Computed values

With r2SCAN meta-GGA, we obtain for vacancy-mediated Ga diffusion in tetragonal Al₃Ru₂ in I4/mmm, No. 139 (on the Ru sublattice, in a pair with one Ru vacancy) a Bader charge of Ga in the lowest-energy configuration of -0.89 e, a Ga magnetic moment in the lowest-energy configuration of 0 μB, a defect relaxation volume in the ground state of 2.9 Å3, a shortest Ga-Al distance in the lowest-energy state of 2.64 angstrom and a shortest Ga-Ru distance in the lowest-energy state of 2.71 angstrom.
With ωB97X-D3(BJ), we obtain for gaseous SbH2(NEt2) (name: (diethylamido)dihydridoantimony) a net atomic charge of antimony in the Hirshfeld scheme of 0.26 e, a minimum q_Hirshfeld among terminal H ligands of the central Sb atom of -0.07 e, a highest Hirshfeld (stockholder) charge on a single-atom hydrogen ligand of the antimony center of -0.06 e and a Hirshfeld charge of the diethylamido group of -0.13 e.
With DFT-LDA, we obtain for the AbbA BaaB-stacked GaSe-type Ga₂SSe bilayer, upper layer Se-Ga-Ga-S and lower layer S-Ga-Ga-Se from the bottom (sites labeled bottom to top, uppercase for anions and lowercase for cations) (remark: not checked against measurements) a VBM relative to the vacuum level above of -5.947 eV and a conduction band edge Ec relative to the vacuum level on the upper side of -4.163 eV.
With r2SCAN meta-GGA, we obtain for cubic HfN in Fm3̄m, No. 225 (tensile axis ∥ [110], all other σij = 0) a ρv² of the slowest elastic wave at 15% elongation of 60.0 GPa.
With rev-vdW-DF2 on r²SCAN+rVV10 geometries, we obtain for one CO2 molecule in BSG dielectric containing four boron atoms per 15 silicon atoms (represented by Si₃₀B₈O₇₂) (at one cell's bottleneck, in a ring of 8 Si, 2 B and 10 O atoms, centred 1.78 Å from the nearest atom of the undisturbed glass, closest contact C to O 2.39 Å) (remark: not checked against measurements; the glass is a bond-switching model; a lower site may be missing) a migration barrier from the lowest-energy site to the highest saddle point on the most favorable path through the glass of 1.55 eV.
With r2SCAN meta-GGA, we obtain for a Ga-on-Zr substitution paired with a Si-on-Zr substitution in monoclinic O₂Zr in P2₁/c, No. 14 (charge -1, C1 symmetry, local vibrational mode: the 2nd highest of 3) a KE(defect Si)/KE(mode) of 0.33, a fractional contribution to the kinetic energy of the mode from one oxygen atom located 1.65 Å from the defect silicon of 0.20, a fractional contribution to the kinetic energy of the mode from one oxygen atom located 1.67 Å from the defect silicon of 0.17, a fraction of the mode's kinetic energy on an O atom 1.66 Å from the defect's Si (larger fraction of 2 such atoms) of 0.15 and a kinetic energy distribution (KED) fraction for the more weakly contributing of 2 O atoms located 1.66 Å from the defect Si of 0.09.
With r2SCAN meta-GGA, we obtain for Al on Zr's site near the interface of amorphous ZrO2 on amorphous Al2O3 (2.7 Å into the amorphous ZrO2 from interface 1, at a site bonded to 8 O) (remark: one site in one model; includes a wider rearrangement of the stack; involves a charge at which the stack's own anions bond to each other; not converged with the cell's size; the same calculation in HSE06 missed its lab check) a (+1/-1) charge transition level above the VBM of amorphous ZrO₂ of 0.79 eV.
With HSE06 hybrid DFT, we obtain for a Hf-on-Si substitution paired with a S-on-O substitution in quartz (O₂Si) in P3₂21, No. 154 (charge -1, spin 1/2, about C1 symmetry, nucleus: O with 2 Si at 1.60 to 1.64 Å, 3.46 Å from the atom with the most spin) (remark: this charge is never the stable one) an isotropic ¹⁷O HFCC of -92.8 MHz, an axial component of the ¹⁷O hyperfine tensor, (A∥ − A_iso)/2 of -3.90 MHz, a ¹⁷O quadrupolar coupling constant CQ of -5.23 MHz, a η of 0.06, a Voronoi spin population of the atom of 0.068 electrons and a net s-electron spin within the atom's projector augmented-wave sphere of 0.010 electrons.
With DFT (PBEsol), we obtain for a 5-atom Au cluster on bare RuAl(110) (lowest form found, unreacted with the surface) (remark: the same calculation in r2SCAN+rVV10 missed its lab check; a larger cell may hold a lower, longer shape) a detachment energy of one atom to an isolated adatom of 0.29 eV.
Calculations on the reaction Al(CH3CH(CH2)CH3)Br* → Al(CH3CH(CH2)CH3)* + Br* on Al-terminated D023-ZrAl3(110) with rev-vdW-DF2 yield a transition-state Al–Br bond length for the bond being broken of 3.00 angstrom, an absolute value of the transition-state imaginary frequency, frozen slab of 35 cm⁻¹, a Bader charge on the adsorbate in the transition state (net) of -0.72 e and a ZPE correction to the forward barrier of 0.01 eV.
With TASK on r²SCAN geometries, we obtain for GaP (F-43m) with Sn on 6.25% of the Ga sites (1.5×10²¹ cm⁻³) (periodic array of neutral dopants, at the undoped r2SCAN lattice, no spin-orbit coupling) (remark: not checked against measurements; the mass is rough, as the band is strongly mixed) a band velocity at EF normalised to the undoped value after correction for band folding by the dopant array of 0.97.
With ωB97M-V/SMD//B3LYP-D4, we obtain for H₂O₂ oxidation of the Si-H bond in SiH₂(NH₂)-H, a cluster model of hydrogen-rich nitride or polysilazane, in water (1 M etchant, +3 explicit H2O, multi-step oxidation) (remark: this method missed its lab check) a ΔG(separated reactants → reactant complex) at 25 °C of 18.8 kJ/mol, a G_rel of the intermediate (adduct, 25 °C, separated reactants as reference) of -20.7 kJ/mol and a Gibbs free energy of the product complex relative to the separated reactants at 25 °C of -448.8 kJ/mol.
With DFT (PBEsol), we obtain for the band of the antisymmetric C-H stretch of CH3 bonded to Si (6 modes per cell) at the reacting site before the step Cl* + SiMe3* → SiMe3Cl (earlier: SiMe3Cl dissociates at its bond to Cl) on pristine Ir(111) (simulation cell of 1.0 nm²) (remark: not checked against measurements) an infrared band strength per cell for out-of-plane polarisation of 18 km/mol.
Calculations on the gas-phase conversion of ZrHF₃ to ZrH₂F₂ via protonolysis by H₂ with release of HF with r²SCAN-D4//ωB97X-D3(BJ) (remark: the same calculation in ωB97M-V missed its lab check on transition metals' reaction enthalpies) yield a ΔrH(298 K) of 233.6 kJ/mol.
Calculations on a Pt interstitial in zinc blende AsGa (q = 0) with r2SCAN meta-GGA (remark: such values missed their lab check; one k-point can split like atoms by about 0.3 eV) yield an initial-state As 3d BE shift vs. the perfect crystal (avg. of 3 atoms, 2.5 Å from defect center) of 0.00 eV, an initial-state As 3d BE shift vs. pristine bulk (one atom, 3.6 Å from defect center) of 0.02 eV, an initial-state As 3d BE shift vs. the perfect crystal (avg. of 3 atoms, 3.7 Å from defect center) of -0.02 eV and an initial-state As 3d BE shift vs. pristine bulk (one atom, 4.7 Å from defect center) of 0.08 eV.
With r²SCAN+rVV10, we obtain for the reaction C2H2(g) → C2H2* (addition to dangling bonds; one C atom bonds to each site) at two top atoms that face each other across a trough (bare Si and bare Si) on otherwise H-covered Si(110) (1.25 nm² cell) a distance between C and Si at the transition state, the shorter of two bonds the reaction forms of 2.71 angstrom, a TS bond distance C-Si, longer of the two bonds formed in the reaction of 5.04 angstrom and a lower bound on the imaginary frequency of the transition state of 184 cm⁻¹.
With PBE0-D3(BJ)/SMD//B3LYP-D4, we obtain for the aqueous reaction HF + SiH(OH)(GeH3)2 → SiHF(GeH3)2 + H2O (undissociated molecules at 1 mol/L in pure water, no explicit solvent) (remark: checked against only a few measurements; the continuum hydrates HF too weakly) a free-energy change ΔG from reactants to products at 25 °C of -29.9 kJ/mol.
With PBEsol on HSE06 geometries, we obtain for an O vacancy (charge 0; 0.5 Å into the amorphous Si2N2O from the interface; nearest its centre are Si at 1.3 Å, Si at 1.3 Å and O at 2.0 Å) in a stack of Si(001) with an overlayer of Si₂N₂O (remark: atoms' shifts narrowly missed their lab check; one small model of the interface) an initial-state contribution to the defect-induced Si 2p binding-energy shift ΔEB, averaged over 2 atoms 3.9 Å from the defect center (algebraically lower of 2 distinct shifts at that distance) of -0.08 eV, a defect-induced Si 2p core-level binding energy shift (initial-state approximation, single atom at 3.9 Å from the defect centre, higher-valued of 2 groups there) of 0.09 eV and a defect-induced initial-state O 1s CLS of a single atom at 3.9 Å from the centre of the defect of -0.03 eV.
Calculations on V_Ga near the HfO₂/(110)-oriented GaAs interface (GaAs side of interface 2, 5.0 Å in, lower GaAs (110) face against HfO₂, 4 As first neighbours) with HSE06 hybrid DFT (remark: one site in one model; one charge is only metastable; the defect moves or rebonds away from this site; this method missed its lab check) yield a +3/+1 CTL relative to the GaAs VBM of -0.10 eV, a depth of the (+3/+1) level below the GaAs conduction band minimum of 1.35 eV, a (+3/+1) charge transition level above the VBM of amorphous HfO₂ of 3.07 eV, a depth of the (+3/+1) defect level below the conduction band edge of amorphous HfO₂ of 2.49 eV, a +2/+1 CTL relative to the GaAs VBM of -0.41 eV and a depth of the (+2/+1) level below the GaAs conduction band minimum of 1.66 eV.
With rev-vdW-DF2, we obtain for an ordered monolayer of the phosphonic acid C12H27O3P (R-PO(OH)2 → RPO3H* + H*, R = dodecyl, H* on a surface anion) on uncoated MgO(100) substrate (4.55 molecules/nm², 2 per cell) (remark: not checked against measurements; protons moved, so the layer isn't quite the equation's product; the molecules pull a cation off the surface, and may etch it) a per-molecule reaction energy ΔEr (from the uncoated surface and gaseous reactant, ΔEr < 0 favorable) of -3.51 eV and an area-normalized reaction energy with respect to the uncoated substrate and the vapor (negative values favorable) of -16.0 eV/nm².
With HSE06 on r²SCAN geometries, we obtain for the recoil ejection of GeH2 from the surface of Si₀.₅Ge₀.₅(100)(2×1) with one H at each end of every dimer, after taking up 2.4 × 10¹⁴ HCl/cm² (whole GeH₂ group kicked along the outward surface normal, 2 Ge–Si bonds to the surface, group's Ge atom 3.18 Å below the topmost atom, 1.22 nm² cell, 0 K) (remark: not checked against measurements) a frozen-geometry removal energy E_rem of neutral GeH₂ of 4.60 eV.
Calculations on a Cl atom (in a molecule with no bond to the surface; bonded to Si; one of 3 alike) of intact adsorbed Si(nPr)Cl3 on bare Cu(111) surface (at a coverage of 1.14/nm²) with RPBE ΔSCF on r²SCAN+rVV10 geometries (remark: its lab check passed, but had no case like this; at best metastable, as a reacted form is lower) yield an EB(Cl 2p3/2) (EF = 0, calibrated to one experimental line) of 200.22 eV.
With HSE06 ΔSCF on r²SCAN+rVV10 geometries, we obtain for a surface Hf atom (bonded to 6 O; 0.8 Å below the adsorbate-free surface's top heavy atom) beside intact adsorbed Si2H6 on clean (001) face of HfO₂ in the monoclinic phase (at a coverage of 0.95/nm²) (remark: its lab check passed, but had no case like this; the surface is metastable, as it has a lower form; its calibration, in a metal, may not carry over; at best metastable, as a reacted form is lower; a bond of the surface opens; less sure for a transition metal in a compound) an EB(Hf 4f7/2) (adsorbate-free surface E_vac = 0, calibrated to one experimental line) of 22.21 eV.
With HSE06 hybrid DFT, we obtain for a dangling bond on nitrogen bridging two silicon atoms, with fluorine introduced, near the interface of a Si₃N₄ film on (001)-oriented Si (0.4 Å into the a-Si₃N₄ from interface 1) (remark: one site in one model; the defect moves or rebonds away from this site; the site was built around H, so may be tight; a lower structure may be missing; its depth differs with its charge; not checked against measurements) an energy released on binding a free F atom, with the defect in charge state 0 both before and after of 0.63 eV, a fluorine binding energy referenced to the free atom for a Fermi level at the silicon valence band edge (positive when bound) of 0.34 eV, a binding energy relative to an isolated F atom with the Fermi level at Si midgap (positive = bound) of 0.63 eV and a binding energy relative to an isolated F atom with the Fermi level at the Si conduction band minimum (positive = bound) of 0.09 eV.
Calculations on a N-on-O substitution paired with a N-on-O substitution in zircon-type HfO₄Si (charge +1, spin 1/2, about C1 symmetry, nucleus: Hf with 6 O at 2.04 to 2.40 Å and 2 N at 2.14 to 2.25 Å, 2.14 Å from the atom with the most spin) with HSE06 hybrid DFT (remark: a lower, rearranged state exists; the isotropic part lacks core polarization) yield an A_iso(¹⁷⁷Hf) of -13.3 MHz and a dipolar ¹⁷⁷Hf hyperfine coupling constant T (A∥ = a_iso + 2T) of 2.40 MHz.
With CCSD(T)//ωB97X-D3(BJ), we obtain for the gas-phase dissociative ionization e⁻ + Sc(NHMe)3 → Sc(NHMe)2⁺ + NHMe + 2 e⁻ (remark: not checked against measurements) a reaction threshold energy from thermochemistry at 0 K of 9.68 eV.
With PBE0-D3(BJ)/SMD//B3LYP-D4, we obtain for H₃O⁺-assisted cleavage of the Y–O bond by HF in water for the Y(OH)₂(H₂O)-OY(OH)₂(H₂O) cluster model of Y₂O₃ (3 additional H2O treated explicitly, pre-associated etchant at 1 mol dm⁻³, initial addition of the new group to the metal as an alternative to the lowest route found) (remark: this method missed its lab check; the metal has fewer neighbors than in many solids, so may react far more easily than its film; the metal may hold too few waters; ωB97M-V's barriers on metals are below measured ones; forms with a further bridge, which can be much lower, were left out) a largest free energy barrier at 25 °C measured from the reactants or any preceding minimum of 43.4 kJ/mol.
Calculations on the Cl dopant at the O site of amorphous In-Ga-O with cation ratio In:Ga = 1:1 with HSE06 hybrid DFT (remark: a learned potential made the glass; not checked against measurements; a lower hop is often missed; one hop doesn't show how mobile it is) yield a standard deviation over sites of the lowest single-hop barrier for Cl migration, charge +1 of 0.66 eV.
Calculations on an O atom (in ClMoO2; bonded to Mo, and to 2 Mo of the surface) of the adsorbed product of the step MoO2Cl2 → MoO2Cl* + Cl* on Mo(110) with half a monolayer of O adsorbed at three-fold hollows in a (2×1) pattern (at a coverage of 0.89/nm²) with r²SCAN+rVV10 (remark: the product may have lower forms) yield a d_O-Mo of 1.87 angstrom, a shortest O–Mo bond length to the surface of 2.12 angstrom, a longest O–Mo bond length to the surface of 2.27 angstrom and a height h above the top non-H atom of the adsorbate-free slab of 0.6 angstrom.
Calculations on C2H5 adsorbed on Rh(111) precovered with 1.9 acac per nm² (1.57 nm² cell, acac: acetylacetonate) with RPBE//rev-vdW-DF2 (remark: the same calculation in rev-vdW-DF2 missed its lab check on clean surfaces; the clean surface's cell may differ in width) yield an adsorption energy difference from the bare surface (positive if weaker) of 0.21 eV.
Calculations on an O atom (neighbours Ga at 1.86 Å (which has 4 O), Ga at 1.93 Å (4 O), Ga at 1.97 Å (4 O); 1.86 Å from the defect) at an O vacancy (charge +2; the missing O was bonded to 2 Ga and 1 Zn; nearest metals Ga at 2.0 Å, Ga at 2.4 Å, Zn at 2.7 Å, Ga at 3.5 Å and Ga at 3.7 Å) in a-Ga-Zn-O (cation ratio Ga:Zn = 1:1) with HSE06 on r²SCAN geometries (remark: such values missed their lab check; a learned potential made the glass) yield an electric quadrupole coupling constant C_Q of the O-17 nucleus of 6.20 MHz and a quadrupole asymmetry parameter η of 0.09.
With HSE06 hybrid DFT, we obtain for an added Si atom (bonded to 4 Si at 2.15 to 2.16 Å; 6.8 Å into the 4H-SiC from the interface) at Si on C's site (charge 0; 6.8 Å into the 4H-SiC from the interface) in a stack of 4H-SiC(112̄0) with an overlayer of SiO₂ (remark: one small model of the interface) an IAO partial charge on Si in the ground state of -0.27 e.